Task: estimate the r2SCAN+SOC result for Ir<sub>2</sub>CoW (space group Amm2, #38).
Answer: anisotropy constant K 0.78 MJ/m³ and magnetic anisotropy ΔE 0.27 meV per magnetic atom

Q: What does r²SCAN give for gold-197 Mössbauer spectra of Al<sub>6</sub>AuBa<sub>2</sub>Si<sub>4</sub> (space group R-3m, #166)?
A: The nuclear quadrupole splitting of Au is -0.63 mm/s, the electric field gradient V<sub>zz</sub> at Au is -5.92 ×10²¹ V/m² and the (V<sub>xx</sub> − V<sub>yy</sub>)/V<sub>zz</sub> at the Au site is 0.00.

Q: What does r²SCAN give for AuPtNb<sub>2</sub> (space group Cmmm, #65)?
A: The electric field gradient V<sub>zz</sub> at Pt is -13.7 ×10²¹ V/m² and the (V<sub>xx</sub> − V<sub>yy</sub>)/V<sub>zz</sub> at the Pt site is 0.15.

Q: What does r²SCAN give for lutetium carbodiimide (Lu<sub>2</sub>(CN<sub>2</sub>)<sub>3</sub>) (space group R-3c, #167) (for T = 300 K)?
A: The 100 × τ<sub>4ph</sub>⁻¹/τ<sub>total</sub>⁻¹ for heat-carrying modes is 9 and the wave-like tunneling share of κ<sub>L</sub> in percent is 5.

Task: estimate the r²SCAN result for Mn<sub>2</sub>SrAsN<sub>2</sub> (space group P-1, #2).
Answer: avg. Bader charge (Sr) 1.57 e, avg. Bader charge (Mn) 1.11 e, avg. Bader charge (As) -1.04 e and avg. Bader charge (N) -1.38 e

Task: estimate the r2SCAN+U result for MnPO<sub>4</sub>·H<sub>2</sub>O (space group C2/c, #15).
Answer: Mn root mean square displacement (1D RMSD) at 0 K 0.039 Å, H root mean square displacement (1D RMSD) at 0 K 0.134 Å, P root mean square displacement (1D RMSD) at 0 K 0.040 Å and O root mean square displacement (1D RMSD) at 0 K 0.059 Å

Q: What does r2SCAN+rVV10 with HSE06 band edges give for O<sub>S</sub> in stibnite antimony(III) sulfide (4c position, (x, y, z) = (0.2, 0.25, 0.31), growth chemical potentials minimizing the defect's E<sub>form</sub>)?
A: The defect formation enthalpy with the Fermi energy at midgap is 0.69 eV.

Task: estimate the r²SCAN result for iridium-193 Mössbauer spectra of CuIr<sub>2</sub>Rh<sub>2</sub> (space group P-3m1, #164).
Answer: nuclear quadrupole splitting of Ir 0.46 mm/s, electric field gradient V<sub>zz</sub> at Ir 3.00 ×10²¹ V/m² and (V<sub>xx</sub> − V<sub>yy</sub>)/V<sub>zz</sub> at the Ir site 0.00

Task: estimate the r2SCAN shifted to the HSE06 gap+SOC result for PtKRbC<sub>2</sub> (space group P3m1, #156).
Answer: direct absorption onset at α = 10 μm⁻¹ 1.86 eV and direct contribution to the absorption coefficient at 589 nm 18 per μm

Task: estimate the r²SCAN result for IrNb<sub>14</sub>Ta (space group Cmmm, #65).
Answer: electric field gradient V<sub>zz</sub> at Ir 2.90 ×10²¹ V/m² and (V<sub>xx</sub> − V<sub>yy</sub>)/V<sub>zz</sub> at the Ir site 0.62

Task: estimate the HSE result for C<sub>N</sub> in glassy Si<sub>2</sub>N<sub>2</sub>O (mean across sites) (remark: this method missed its lab check in oxides; a learned potential made the glass; only 2 of 6 sites gave a value).
Answer: vertical defect level above E<sub>v</sub>, charge state +1 to 0 3.58 eV, energy separation from the vertical +1 → 0 level up to the conduction band edge 1.34 eV, vertical defect level above E<sub>v</sub>, charge state 0 to +1 0.20 eV and energy separation from the vertical 0 → +1 level up to the conduction band edge 4.46 eV

Q: What does r²SCAN give for IrNiBaSi<sub>2</sub> (space group I-4m2, #119)?
A: The (V<sub>xx</sub> − V<sub>yy</sub>)/V<sub>zz</sub> at the Si site is 0.54.

Q: What does GW (G0W0 from r2SCAN) give for BiInPd<sub>2</sub>Zr<sub>2</sub> (space group I-42d, #122)?
A: The computed band-gap energy is 0.52 eV.

Task: estimate the r2SCAN+rVV10 result for Ga<sub>4</sub>CdSb<sub>4</sub>Se (space group R3m, #160).
Answer: root mean square atomic displacement (Se, ∥ c, 298 K) 0.107 Å and u<sub>rms</sub>,⊥c(Se, 298 K) 0.121 Å

Q: What does r2SCAN+SOC give for TcTlLiF<sub>6</sub> (space group P-31c, #163)?
A: The orbital moment μ<sub>L</sub> of Tc for spins parallel to the c axis is -0.054 μB, the orbital moment μ<sub>L</sub> of F for spins parallel to the c axis is 0.003 μB, the m<sub>orb</sub>(Tc) for M ∥ [1 −1 0] is -0.053 μB and the m<sub>orb</sub>(F) for M ∥ [1 −1 0] is 0.003 μB.

Q: What does r2SCAN+SOC give for Co<sub>2</sub>La<sub>3</sub>Ge<sub>2</sub> (space group Immm, #71)?
A: The anisotropy constant K is 0.66 MJ/m³ and the magnetic anisotropy ΔE is 0.34 meV per magnetic atom.